Sn_Ba in Ba2TiSnO6 (Fm-3m) (under the most favorable growth conditions for the defect) was studied in r2SCAN with HSE06 band edges (remark: further charges may be stable), where its defect formation enthalpy with the Fermi energy at midgap equals 1.25 eV.

Within r2SCAN with HSE06 band edges, F_i in Lu(SeO3)F (P21/m) (under the most favorable growth conditions for the defect) is found to have a defect formation enthalpy with the Fermi energy at midgap of 0.16 eV.

As_Si in Ba2Si3O8 (P21/c) (Wyck. 4e, frac. coords 0.15 0.18 0.39, defect's lowest-energy growth limit) was studied in r2SCAN with HSE06 band edges, where its defect formation enthalpy with the Fermi energy at midgap equals 1.06 eV.

Cd_Mg in MgCd3O4 (Pmmm) (under the most favorable growth conditions for the defect) was studied in r2SCAN with HSE06 band edges (remark: Its formation energy is below zero at every Fermi level, so either the crystal takes up this defect in bulk, or a competing phase that would limit it isn't listed), where its defect formation enthalpy with the Fermi energy at midgap equals -0.55 eV.